Calculated properties

NbCr2Te6 [P-31m, #162] by r2SCAN+rVV10 (remark: not the ground state) → ΔHf -0.39 eV per atom
Mn3Si2Te6 [P-31c], at 4.5 GPa by PBEsol+DMFT (remark: not the ground state) → largest long-lived d-shell local moment in the paramagnetic state 3.417 Bohr magnetons, maximum equal-time d-shell moment 3.585 Bohr magnetons
MoTa2Se2Te4 [P3m1, #156] by r2SCAN+rVV10 → ΔHf -0.43 eV per atom
Sn3TiS6Se2 [C2, #5], P = 0.5 GPa by r2SCAN → computed direct band gap 0.491 eV
UNi2P2 [P4/nmm] by PBEsol (remark: without LO-TO splitting) → highest phonon wavenumber at q = 0 (without LO–TO splitting) 393 1/cm
CaCu2O3 [Pmmn], +3% uniaxial strain along [100], other dimensions held by HSE06 → computed bandgap 0.00 eV
Co2O3 [Ia-3, #206] by r2SCAN → G_Hill 143.4 GPa, aggregate Young's modulus Y (VRH) 363.5 GPa, elastic stiffness coefficient c11 427.3 GPa, elastic stiffness coefficient c12 177.2 GPa, elastic stiffness coefficient c44 157.1 GPa
cubic NbKO3, +0.5% uniaxial strain parallel to [001] by HSE06 → computed bandgap 2.83 eV
CrGe2 [P6_222, #180] by optB88-vdW+SOC → computed bandgap 0.23 eV
PbCd8 [I4/mmm, #139] by SevenNet-l3i5 (machine-learned potential) → cell volume per atom 24.3 Å3/atom
Sr4CaCu [P4/mmm] by PET-OMAD-S (machine-learned potential) → elastic stiffness coefficient c44 10.77 GPa, Poisson's ratio (Voigt–Reuss–Hill average) 0.265, polycrystalline P-wave velocity 3.022 km s⁻¹, polycrystalline transverse sound velocity 1.710 km s⁻¹, Debye temperature from elastic wave velocities 165.1 K
Ga2MnS2Se2 [P1, #1] by PBEsol+SOC → largest single-site spin moment (m_max) 4.245 Bohr magnetons, maximum absolute site-resolved orbital moment m_orb 0.010 Bohr magnetons
In4C2SSe [I-4, #82] by MS2 → CBM effective mass 0.06 m_e
VKCl6 [F-43m, #216], -1% uniaxial strain parallel to [111] by PBEsol → ΔE vs. the undeformed cell 0.139 meV per atom, axial stress under uniaxial loading (tensile positive) -0.123 GPa
PtTiZr2S8 [P2/m, #10], +1.2% uniaxial strain parallel to [010] by r2SCANh → computed direct band gap 1.468 eV
NbTaK2O6 [P4/mmm, #123] by HSE06 → computed direct band gap 3.286 eV